Crystal	Case	Theory	Remark	Net Mo growth per cycle (400 °C) [atoms/nm²]
thermal ALD of molybdenum by successive exposures of Mo(110) to cyclopentadienylmolybdenum dicarbonyl nitrosyl, O$_2$ and NH$_3$	doses: 10 Pa for 2 s then 100 Pa for 10 s then 100 Pa for 10 s, with 5 s purges	a mean-field microkinetic model on rev-vdW-DF2 (worse than guessing on published processes)	this model missed its lab check; the model has no sink for the precursor's carbon, so any that stays limits growth; saturation is unsure, as dense layers rebuild the surface; self-limited growth, with solid MoO2 favoured; the cycles swing, perhaps falsely, and their mean is taken	0.23